With DFT (PBEsol), we obtain for a neutral H monovacancy in RbGaBiH (P3m1) (36 atoms per supercell, pure elements as reference) a formation energy of 0.66 eV. With EAM (force field), we obtain for Co2PtNi3 (R-3m) a shear modulus (Hill average) of 68.91 GPa, a Young's modulus (Hill average) of 185.4 GPa, an elastic constant C11 of 295.1 GPa, an elastic constant C12 of 168.6 GPa, an elastic constant C13 of 132.3 GPa and an elastic constant C33 of 344.9 GPa. Calculations on the (0 1 0) facet of Ti3C (Immm) (slab thickness = 12.5 Å) with DFT (PBEsol) yield a surface energy of 1.98 J/m². With HSE12s, we obtain for the (10-11) facet of NiCu2Sn4 (R-3m) (slab thickness = 10.8 Å) (remark: doubtful: it includes the strain energy of another functional's geometry) a surface energy of 0.72 J/m². With PBEsol+DMFT, we obtain for W substituting for Mo in VMo2S4 (P-1) (1 in 8) (remark: doubtful: the cells may differ in a second way, such as a distortion that only some of them made, so their differences needn't come from the stated change) a largest lasting moment of a d shell in the paramagnet of 2.207 μB and a largest instantaneous moment of a d shell of 2.610 μB. Calculations on P replacing As in InAsS (P21/m) (site fraction 1/8) with DFT (PBEsol) yield a lattice constant a of 3.938 Å, a lattice constant b of 3.818 Å, a lattice constant c of 8.408 Å, a mean distance from the doped site to its 3 nearest neighbours of 2.484 Å and a change in volume per atom of -0.782 %. With DFT (PBEsol), we obtain for Pd substituting for Au in AuAg2 (Fddd) (1 in 8) a substitution energy of -0.05 eV. Calculations on the (0 0 1) facet of TiSiO4 (P-421m) (slab thickness = 5.7 Å) with DFT (PBEsol) yield an ionization potential of 7.54 eV. With r2SCAN meta-GGA, we obtain for TaW3 (Immm) a lattice constant a of 3.194 Å, a lattice constant b of 4.517 Å, a lattice constant c of 9.051 Å, a density of 18.63 g/cm³, a mean distance to the nearest neighbour of 2.750 Å and a shortest distance between two atoms of 2.744 Å. Calculations on Pb substituting for Ge in Fe3Ge (Pm-3m) (1 in 8) with r2SCAN+rVV10 yield a substitution energy of 2.11 eV. With r2SCAN meta-GGA, we obtain for Fe replacing Pt in Hf2PtGe2 (C2/m) (doped with 25% iron) a lattice constant a of 9.953 Å, a lattice constant b of 4.004 Å, a lattice constant c of 9.794 Å, a mean distance from the doped site to its 9 nearest neighbours of 2.631 Å and a change in volume per atom of -1.702 %. With DFT (PBEsol), we obtain for the (11-20) facet of TbAl2Ge2 (P-3m1) (slab thickness = 4.2 Å) a net magnetic moment of 1.14 μB per atom. With DFT-LDA, we obtain for PdPtSn (P-62m) (remark: doubtful) a density of states within about 0.4 eV of the Fermi level of 0.286 states/eV per atom. With HSEsol, we obtain for the (1 0 0) facet of Hf2Rh2In (P4/mbm) (slab thickness = 11.3 Å) (remark: doubtful: it includes the strain energy of another functional's geometry) a surface energy of 1.96 J/m². Calculations on Sb2SeTe2 (P21/m) with DFT-LDA (remark: doubtful: it includes the strain energy of another functional's geometry) yield a formation energy of -0.13 eV per atom. Calculations on a neutral La monovacancy (next to 6 Se) in La4SSe5 (Immm) (30 atoms per supercell, pure elements as reference) with DFT-LDA (remark: doubtful: it includes the strain energy of another functional's geometry) yield a formation energy of 8.60 eV.